Compound & Method & Remark & Heat of reaction at 298 K (ΔH) [eV] \\
\hline
Al$_{3}$Ta(s) formation via Ta(CH$_{3}$O)$_{5}$(g) + 3 Al(CH$_{3}$)$_{3}$(g) → Al$_{3}$Ta(s) + 5 CO(g) + 3 H$_{2}$(g) + 9 CH$_{4}$(g) & ωB97M-V with measured sublimation enthalpies and rev-vdW-DF2's formation energy of the solid & this method missed its lab check & 2.55 \\
reaction TiI4(g) + 3/2 [AlI3]2(g) + 13/2 H2(g) → Al3Ti(s) + 13 HI(g) & ωB97M-V with measured sublimation enthalpies and rev-vdW-DF2's formation energy of the solid & this method missed its lab check & 11.46 \\
the reaction 3 [Al(N(CH3)2)3]2(g) + Ru(CO)5(g) → RuAl6(s) + 9 HN(CH3)2(g) + 9 CH3NCH2(g) + 5 CO(g) & ωB97M(2) with measured sublimation enthalpies and rev-vdW-DF2's formation energy of the solid & the same calculation in ωB97M-V missed its lab check & 21.89 \\
reaction MoOCl4(g) + 2 CH3OH(g) → Mo(s) + 2 HCHO(g) + 1/2 O2(g) + 4 HCl(g) & CCSD(T) with measured sublimation enthalpies & - & 3.57 \\